Simulation summary

Hf1 Si4 V1 W2 (space group Pm)
functional: DFT (r2SCAN)
density of states within about 0.4 eV of the Fermi level: 0.500 states/eV per atom
spin polarisation near the Fermi level: 5.36 %
largest spin moment on one atom: 1.203 μB

Ni1 Pd1 Pt1 Ru3 (space group Pmm2)
functional: PET-OMat-S (machine-learned potential)
formation energy: 0.17 eV/atom

O6 Sb1 Sr2 V1 (space group P4/mmm)
functional: PET-OMat-S (machine-learned potential)
bulk modulus: 146 GPa

Hf2 Se6 Zr1 (space group P-3m1), +2.4% biaxial strain in the (0001) plane
functional: PET-OMat-S+D3(BJ) (machine-learned potential)
volume: 25.2 Å³/atom

α-LiFeO2-type LiInO<sub>2</sub>, +2.4% biaxial strain in the (001) plane
functional: DFT (LDA)
volume: 10.9 Å³/atom

Co7 Fe8 Ni1 (space group P4/mmm)
functional: vdW-DF-cx
density of states within about 0.4 eV of the Fermi level: 0.828 states/eV per atom
spin polarisation near the Fermi level: -60.24 %
largest spin moment on one atom: 2.841 μB

ordered MgS<sub>0.5</sub>Se<sub>0.5</sub> (space group R-3m), +2.4% biaxial strain in the (11-20) plane, other dimensions held
functional: mBJ
remark: doubtful
mean electron effective mass: 0.36 m_e

α-Mg<sub>2</sub>SiO<sub>4</sub>, -1.6% uniaxial strain along [100]
functional: SevenNet-0 (machine-learned potential)
energy relative to the unstrained cell: 1.271 meV/atom
uniaxial stress, positive in tension: -2.396 GPa